First-principles data

formula	symmetry	system	theory	remark	result
bare Ge(100), with buckled dimers (p(2×2))	-	surface Ge atom (bonded to 3 Ge, and to Cl of the adsorbate; 0.5 Å below the adsorbate-free surface's top heavy atom) beside reacted BCl3 (split into BCl2 (on Ge) and Cl (on Ge)), coverage 0.78 per nm²	HSE06 ΔSCF on r²SCAN+rVV10 geometries	its lab check passed, but had no case like this; a 3p hole stands in for the 3d one; other products may be lower	binding energy Eb of the germanium 3d5/2 level with respect to the vacuum level of the surface without adsorbates (calibrated to one measured line) 34.30 eV; Ge 3d5/2 core-level shift with respect to the substrate line 0.48 eV
a-InGaZnO (In:Ga:Zn = 3:1:1)	-	In atom (bonded to 6 O; 2.91 Å from the defect) at interstitial H (charge +1; as a hydroxyl; nearest metals In at 2.5 Å, Ga at 2.6 Å, In at 2.7 Å, In at 2.7 Å and In at 2.8 Å)	LAK on r²SCAN geometries	such values missed their lab check, which had only other elements; a learned potential made the glass	¹¹⁵In NMR quadrupolar coupling parameter C_Q -268 MHz
SiI4 on the Si-terminated (111) surface of NiSi2	-	-	rev-vdW-DF2	this method missed its lab check on binding energies; an adsorbate has partly split	free energy of adsorption with harmonic vibrational contributions at 200 °C and 10 Pa 0.29 eV; free energy of adsorption with harmonic vibrational contributions at 300 °C and 10 Pa 0.54 eV; free energy of adsorption with harmonic vibrational contributions at 400 °C and 10 Pa 0.78 eV
slab model of the tetragonal HfO2 (100) surface (P42/nmc, free-standing, 8 cation layers)	-	hkl in the 3.6 × 3.6 × 5.2 Å cell setting, 1 NH3/37 Å² adsorbed on each face	r²SCAN+rVV10	not checked against measurements; it may have no barrier to the lower form; sensitive to the arrangement of H; only metastable; the k-mesh can miss a band edge	electron affinity measured from the bulk EC to the mean of the two surface vacuum levels 1.10 eV
*MoO2F → *MoO2 + *F on Mo(110) predosed with silicon to 16.9 atoms nm⁻²	-	1.12 nm² surface supercell	RPBE//rev-vdW-DF2	the surface itself rearranges; the layer rearranges into a higher form than its reference, and a lower one may exist; an adsorbed state may be short-lived; the barrier may be too high, as the path starts above the reactants' lowest state	reaction barrier measured from the adsorbed reactant 0.40 eV
Pd4La3	R-3	structure optimized with r2SCAN	HSE06 + Boltzmann transport with a constant relaxation time	the same calculation in r2SCAN missed its lab check on Hall coefficients for a constant mean free path; the mean Hall coefficient's sign depends on the scattering that is assumed; so anisotropic that a polycrystal's value can lie far from the mean	ordinary RH at 295 K (H ∥ a, low-field limit, negative if electron-like) 0.528 ×10⁻¹⁰ m³/C; ordinary Hall coefficient R0 in the low-field limit (T = 295 K, H ∥ c, negative for electrons) 7.66 ×10⁻¹⁰ m³/C; direction-averaged initial slope dρ_H/dB of the ordinary Hall resistivity at 295 K (negative if electron-like) 2.91 ×10⁻¹⁰ m³/C
gaseous B(NH2)⁺	-	doublet, cation of: amidoboron	ωB97X-D3(BJ)	-	zero-point energy 0.712 eV
Zr grown pseudomorphically on the clean (100) surface of cubic TaN	-	-	DFT (PBEsol)	the same calculation in r2SCAN+rVV10 missed its lab check on wetting; depends on the slab's thickness, as the crystal is unstable; a soft, vacancy-free slab, unlike the real crystal; the slab's layers can slide, which moves energies by 0.2 eV	differential formation energy per atom of monolayer 1, unstrained bulk metal reference (wetting if negative) -0.56 eV; formation energy per atom of monolayer 2 relative to the unstrained bulk metal 0.21 eV; Δγ for the first monolayer, bulk-metal reference -0.93 J/m2; energy released per atom on forming the first monolayer from free gas-phase atoms (positive if exothermic) 7.35 eV
magnesia	-	Zr on the Mg site, charge +2, atom: O with 1 Zr at 2.09 Å and 5 Mg at 2.16 to 2.17 Å, 2.1 Å from the defect	HSE06 ΔSCF on r²SCAN geometries	such values missed their lab check	O 1s binding energy shift with respect to the pristine bulk 1.53 eV
a-InGaZnO (In:Ga:Zn = 2:1:2)	-	Zn atom (bonded to 5 O at 1.93 to 2.29 Å), pristine, quenched model 4	LAK on r²SCAN geometries	such values missed their lab check; a learned potential made the glass	C_Q(⁶⁷Zn) 20.6 MHz
gas-phase dissociative ionization e⁻ + nPrCHO → CH2CHO⁺ (rearranged) + C2H5 + 2 e⁻	-	parent molecule: butanal	CCSD(T)//ωB97X-D3(BJ)	-	0 K thermochemical threshold energy 12.56 eV
amorphous gallium zinc oxide with an atomic Ga:Zn ratio of 1:2	-	Zn atom (neighbours O at 1.89, 2.01, 2.07 and 2.14 Å; nearest metal Zn at 2.79 Å; 2.21 Å from the defect) at an O vacancy (charge +1; the missing O was bonded to 2 Ga and 1 Zn; nearest metals Ga at 1.7 Å, Ga at 1.7 Å, Zn at 2.2 Å, Zn at 2.7 Å and Zn at 3.6 Å)	r2SCAN meta-GGA	not checked against measurements; a learned potential made the glass; the isotropic part lacks core polarization; this form is never the stable one in HSE06	Fermi contact term a_iso for ⁶⁷Zn -6.3 MHz; ⁶⁷Zn HFC tensor principal value of least magnitude -3.9 MHz; intermediate-magnitude principal component of the zinc-67 hyperfine interaction -6.6 MHz; ⁶⁷Zn hyperfine tensor eigenvalue of greatest magnitude -8.5 MHz
nickel monosilicide	Pnma	free-standing wire, 0.8 nm across and running along [010],, wire stoichiometry Ni7Si7, 14-atom 1D unit cell, axial current, 300 K, resolved by projection on spheres around the atoms	r2SCAN meta-GGA	partly reconstructed from the ideal cut; magnetic here, unlike the bulk, perhaps spuriously; functionals differ widely on its moments; its moments gain little, and may vanish with more k-points	ballistic conductance fraction at undercoordinated sites 88.0 %
gas-phase abstraction Ir(acac)(CO)2 + NH2 → Ir(CH3C(O)CHC(CH2)O)(CO)2 + NH3	-	acac: acetylacetonate	ωB97X-D3(BJ)	-	first product's Hirshfeld charge on iridium 0.09 e; length of the newly formed N–H bond in the second product 1.01 angstrom; Mayer bond order (MBO) of the newly formed N–H bond in the second product 1.00; net charge on N in the second product from Hirshfeld population analysis -0.33 e
EtSH adsorbed on amorphous Si2N2O with 1.7 NH2, 3.4 OH and 3.4 NH per nm²	-	coverage 0.85 × 10¹⁴ cm⁻², molecular state	RPBE-D3//r²SCAN+rVV10	not checked against measurements; one small patch, and a learned potential made the glass; the surface is metastable, as it has a lower form	Ead (negative values indicate attraction to the surface) -0.57 eV
low-density amorphous structure of InGaZnO4 at 5.53 grams per cubic centimetre	-	Zn atom (bonded to 4 O; 2.89 Å from the defect) at interstitial H (charge -1; as a hydroxyl; nearest metals Ga at 2.2 Å, Zn at 2.4 Å, In at 2.7 Å, Ga at 2.8 Å and Zn at 2.9 Å)	HSE06 on r²SCAN geometries	such values missed their lab check; a learned potential made the glass; metals trap two of the electrons, and in HSE06 such forms are almost never as stable as charge +1; includes a lasting rearrangement of the glass	C_Q(⁶⁷Zn) 36.3 MHz